wurtzite ZnO, clean (10-10) surface, ordered monolayer of the amine C10H6F17N (R-NH2 → RNH2*, R = 1H,1H,2H,2H-perfluorodecyl), grafting density 2.39 molecules/nm², 2 per simulation cell by rev-vdW-DF2 (remark: this kind of calculation missed its lab check; such tilts were far too large) => average angle between the molecular tails and the surface normal 53 degrees
the reaction HCOOH* → HCOO* + H* on Ir(211) precovered with 1.6 (MeCp) per nm², 1.82 nm² cell by harmonic transition-state theory on optB88-vdW//rev-vdW-DF2 (remark: the same calculation in rev-vdW-DF2 missed its lab check on clean surfaces' barriers; any barrier to entering the layer is left out) => base-10 logarithm of the reaction probability per incident gas molecule at 300 °C, if not blocked by the layer 0.0
amorphous 1:1:4 indium-gallium-zinc oxide, O atom (bonded to 1 Ga and 2 Zn; 3.61 Å from the defect) at interstitial H (charge +1; as a hydroxyl; nearest metals Zn at 2.4 Å, In at 2.5 Å, Zn at 2.5 Å, In at 2.6 Å and Zn at 2.7 Å) by r2SCAN (remark: not checked against measurements; a learned potential made the glass; includes a lasting rearrangement of the glass; without the cell's charged background, about 0.2 eV higher per unit of positive charge; with the core hole its sign may differ) => initial-state O 1s binding energy relative to the average for oxygen in the defect-free film -0.60 eV, O 1s BE shift (initial state only, same atom, defective minus pristine) 0.07 eV
amorphous-phase In2O3, O atom (bonded to 3 In at 2.04 to 2.11 Å) (the lower in coupling of 2 such), quenched sample no. 7, free of defects by HSE06 on r2SCAN geometries (remark: such values missed their lab check; a learned potential made the glass) => ¹⁷O quadrupolar coupling constant C_Q 5.36 MHz
ruthenium (#194), substitutional-interstitial Mo-N pair (Mo on the Ru site), 96-site supercell, pair separation 2.02 Å, 4 common host neighbors, N coordinated by 5 Ru by r2SCAN (remark: not checked against measurements) => E_bind (> 0 attractive, < 0 repulsive) 0.423 eV
gas-phase proton-transfer reaction TaI5 + CH3CH2OH → Ta(CH3CH2O)I4 + HI by ωB97X-D3(BJ) => ΔS of reaction at 1 bar and 298 K -5.5 J/(mol K), ΔZPVE from reactants to products -11.3 kJ/mol
a bilayer of GaSe-type GaInTe2 (Te-Ga-In-Te from the bottom) on GaSe-type GaInTe2 (Te-In-Ga-Te from the bottom) in AbbA BaaB stacking, sites lettered from the bottom, anions in capitals by optB86b-vdW (remark: not checked against measurements; sensitive to the choice of valence shells) => vdW gap d_vdW (atomic plane to atomic plane) 3.398 Å
gaseous SnHI, name: hydridoiodotin by binary-encounter-Bethe (BEB) theory on G0W0 levels//ωB97X-D3(BJ) (remark: not checked against measurements) => total electron-impact ionization cross section Q_ion(70 eV) 10.7 Å², total electron-impact ionization cross section Q_ion(100 eV) 9.56 Å², total electron-impact ionization cross section Q_ion(200 eV) 6.72 Å², total electron-impact ionization cross section Q_ion(500 eV) 3.59 Å², total electron-impact ionization cross section Q_ion(1000 eV) 2.09 Å²